Calculated properties

## moissanite-6H (silicon carbide), P63mc before relaxation
PBEsol results
energy relative to the P3m1 phase: -0.44 meV atom⁻¹